First-principles data

TaN in P-6m2, WC-type structure, in shear on (0001) along [2-1-10], other stresses relaxed by r2SCAN (remark: past the first instability in r2SCAN) => distance between the Ta-N neighbours that the load stretches most (at 17.5% shear strain) 2.441 Å, distance between the Ta-N neighbours that the load stretches most (at 21% shear strain) 2.494 Å, distance between the Ta-N neighbours that the load stretches most (at 24.5% shear strain) 2.548 Å, distance between the Ta-N neighbours that the load stretches most (at 28% shear strain) 2.605 Å, distance between the Ta-N neighbours that the load stretches most (at 31.5% shear strain) 2.663 Å